Formula; Symmetry; Case; Method; Result
tantalum metal; Im-3m, #229; interstitial fluorine atom at a ⟨100⟩-type edge dislocation, ⟨100⟩(011) slip system, dislocation line along ⟨011⟩, one defect every 9.3 Å along the dislocation; PBEsol; "dNN(F) at the dislocation core 2.14 Å; Löwdin atomic charge of F at the dislocation core -0.32 e; distance from the dislocation core center to the most stable site 2.2 Å; excess Voronoi volume of its most stable site in the clean dislocation core 9.8 %"
GaN; P63mc; F on N's site at the threading edge (a-type) dislocation, Burgers vector 1/3⟨11-20⟩, line along [0001], glide plane (1-100), core structure: 5/7 ring, one defect per 10.4 Å of line; r2SCAN; "distance between F and its closest neighboring atom at the core, charge 0 1.93 Å; net atomic charge of F at the dislocation core from Löwdin population analysis, charge state 0 -0.39 e; lowest-energy site to core center distance (q = 0) 1.4 Å; excess Voronoi volume, in the undecorated dislocation core, of the lowest-energy site for defect charge 0 -3.5 %"